[HSE06] gallium mononitride, substitutional Ru on the Ga site, net magnetization 3 μB (q = 0), 4 μB (q = -1), metastable geometry for q = 0 (remark: a lower electronic state was found; the spin is unsure; such energies were too low in their lab check): vertical photoionization energy (electron release from charge -1) = 1.43 eV, vertical emission energy if radiative (hole capture at charge -1) = 1.78 eV
[HISS] 4H-carborundum (P6_3mc), carbon–silicon divacancy, hk pair with h on the C sublattice and k on the Si sublattice, net magnetic moment 0 μB when the charge is -2 and 1 μB when it is -3 (remark: such values missed their lab check): vertical photoionization energy (electron release from charge -3) = 0.86 eV, vertical emission energy if radiative (hole capture at charge -3) = 2.83 eV
[HISS] monoclinic HfO2 (P21/c), Lu on Hf's site, net spin 1 μB at charge 0 and 0 μB at charge -1 (remark: the same atoms are lower as another defect; the host also self-traps holes; such values missed their lab check): vertical photoionization energy (hole release from charge 0) = 2.45 eV
[DD-r2SCAN] zinc-blende SiGe (F-43m), interstitial B, an ordered alloy, net spin 0 μB at charge +1 and 1 μB at charge 0, in a metastable form at charge 0 (remark: one charge is never the lowest (negative U); such values missed their lab check): vertical photoionization energy (electron release from charge 0) = 0.98 eV, vertical emission energy if radiative (hole capture at charge 0) = 0.11 eV
[HSE06] indium gallium zinc oxide (P2/m), substitutional Mn on the Ga site, ordered cation arrangement, net magnetization 4 μB (q = 0), 5 μB (q = -1) (remark: such energies were too low in their lab check): vertical photoionization energy (electron release from charge -1) = 1.58 eV, vertical emission energy if radiative (hole capture at charge -1) = 1.44 eV
[DD-r2SCAN] CuAu-I ordered InGaAs2, vacant Ga site, M_tot = 1 μ_B at q = -2, M_tot = 0 μ_B at q = -3 (remark: such values missed their lab check): vertical photoionization energy (electron release from charge -3) = 0.18 eV, vertical emission energy if radiative (hole capture at charge -3) = 0.47 eV
[r²SCAN] beta-gallium sesquioxide (C2/m), substitutional W on the Ga site, Ga site type: 6 × O at mean 2.00 Å, spin polarization 2 μB at q = +1 and 3 μB at q = 0 (remark: one charge would lose its carrier to a band; such energies were too low in their lab check): vertical photoionization energy (electron release from charge 0) = 0.66 eV
[r²SCAN] beta-trisilicon tetranitride, substitutional Re on the Si site, net magnetization 0 μB (q = -1), 1 μB (q = -2), metastable geometry for q = -2 (remark: one charge is never the lowest (negative U); such energies were too low in their lab check): vertical photoionization energy (electron release from charge -2) = 1.63 eV, vertical emission energy if radiative (hole capture at charge -2) = 3.35 eV
[HSE06] elemental silicon, C–vacancy pair, M_tot = 1 μ_B at q = -1, M_tot = 0 μ_B at q = -2 (remark: the spin is unsure; such energies were too low in their lab check): vertical photoionization energy (electron release from charge -2) = 0.41 eV, vertical emission energy if radiative (hole capture at charge -2) = 0.73 eV
[HISS] alpha-quartz silicon(IV) oxide (P3_221), substitutional Se on the O site, net magnetization 1 μB (q = -1), 0 μB (q = -2), metastable geometry for q = -2 (remark: one charge is never the lowest (negative U); it has rearranged away from the named sites; such values missed their lab check): vertical photoionization energy (electron release from charge -2) = 3.86 eV, vertical emission energy if radiative (hole capture at charge -2) = 5.11 eV
[r²SCAN] hafnium zirconate (Pc), substitutional Ga on the Hf site, M_tot = 1 μ_B at q = -2, M_tot = 0 μ_B at q = -3 (remark: one charge is never the lowest (negative U); the same atoms are lower as another defect; such energies were too low in their lab check): vertical photoionization energy (electron release from charge -3) = 1.58 eV
[HISS] monoclinic zirconium(IV) oxide (P2_1/c), substitutional In on the Zr site, M_tot = 1 μ_B at q = 0, M_tot = 0 μ_B at q = -1 (remark: the same atoms are lower as another defect; the host also self-traps holes; such values missed their lab check): vertical photoionization energy (hole release from charge 0) = 2.68 eV